DFT results

amorphous SiO2 with 4.1 OH groups/nm², C atom (in C8H11O2Si; bonded to H and 2 C; one of 5 alike) of the adsorbed product of the step O-H* + SiPh(OMe)3 → O-SiPh(OMe)2* + MeOH, surface concentration Γ = 0.69 nm⁻²
functional: HSE06 ΔSCF on r2SCAN+rVV10 geometries
remark: its lab check passed, but had no case like this; one small patch, and a learned potential made the glass; the surface is metastable, as it has a lower form; the product may have lower forms
C 1s core-level binding energy (CLBE, from the surface's pre-adsorption vacuum level, aligned to one measured peak): 289.84 eV